Simulation summary

When ZnGaAlS3O [P1] is calculated with SevenNet-0 (machine-learned potential), the formation energy is -1.1 eV/atom.

We ran revPBE0 on Al₆N₂P₃As [P3m1] and found that its calculated band gap is 1.0 eV.

When HfVGe₄ [C2/m] is calculated with DFT (r2SCAN), the mean distance from the V site to its 10 nearest neighbours is 2.707 Å.

We ran DFT-PBEsol on Sc₈Si₅C [I-4] (remark: without LO-TO splitting) and found that its highest zone-center phonon is 413 cm-1.

When Co₂IrSi₃ [P4/mmm] is calculated with DFT-PBEsol, the bulk modulus is 246 GPa.

We ran PET-OMat-S (machine-learned potential) on Sr2PtZnN [P4/mmm] and found that its highest zone-centre vibration of the computed cell is 886.9 cm⁻¹.

When NiAs-type SnCu (biaxially strained by -2.4% in the (10-10) plane) is calculated with DFT (LDA), the calculated band gap is 0.0 eV.

When ordered HgMo₀.₅W₀.₅O₄ [C2] is calculated with CHGNet 0.3.0 (machine-learned potential), the volume is 15 Å³/atom.

When La₃O₄Cl [P4/mmm] is calculated with SG4, the electron effective mass is 0.60 m_e.

When ordered GaAs₀.₄Sb₀.₆ [R3m] is calculated with DFT (r2SCAN), the density of states within about 0.2 eV of the Fermi level is 0.022 states/eV per atom.

We ran DFT-PBEsol on In2SSe2 [I41md] and found that its mean electronic relative permittivity is 5.468 and its long-wavelength refractive index (mean over directions) is 2.338.

We ran DFT (r2SCAN) on hexagonal CdS (-2% strain applied along the [11-20] axis) and found that its lattice constant a is 4.177 Å, its lattice constant c is 6.805 Å, its density is 4.737 g/cm³, its mean distance to the nearest neighbour is 2.541 Å, its shortest distance from S to its first shell of neighbours is 2.541 Å and its longest distance from S to its first shell of neighbours is 2.549 Å. Experiment gives unstrained CdS (P63mc) a = 4.135 Å (300 K) and a density of 4.82 g/cm³ (300 K).